DFT results

HfWO₄ in P4/mmm / BLYP / minimum optical phonon frequency ω_min at the Γ point (imaginary modes negative) -124.9 cm-1
ordered Hg₀.₇₅Zn₀.₂₅Te in P4̄m2 / DFT (r2SCAN) / minimum optical phonon frequency ω_min at the Γ point (imaginary modes negative) 20.84 cm-1
ordered Cd₀.₅Zn₀.₅O in Pmc2₁ / PBE+D3(BJ) / minimum optical phonon frequency ω_min at the Γ point (imaginary modes negative) 29.42 cm-1
Sb2Te3 in R-3m, +1% biaxial strain in the (0001) plane / PBE+D3(BJ) / minimum optical phonon frequency ω_min at the Γ point (imaginary modes negative) 52.01 cm-1
Sc₂Nb₂Al₃ in P6/mmm / PET-MAD-S 1.6 (machine-learned potential) / minimum optical phonon frequency ω_min at the Γ point (imaginary modes negative) 141.5 cm-1
AlB2-type TiB₂ in P6/mmm / DFT (r2SCAN) / minimum optical phonon frequency ω_min at the Γ point (imaginary modes negative) 518.9 cm-1
Al₂Ge₄O₁₁ in P1̄ / MACE-MPA-0+D3(BJ) (machine-learned potential) / minimum optical phonon frequency ω_min at the Γ point (imaginary modes negative) 59.34 cm-1
ordered In₁.₅Al₀.₅BSb₃ in C222 / SevenNet-0 (machine-learned potential) (remark: doubtful: it relaxed to a cell whose proportions differ from the given one's by over 8%) / minimum optical phonon frequency ω_min at the Γ point (imaginary modes negative) 37.77 cm-1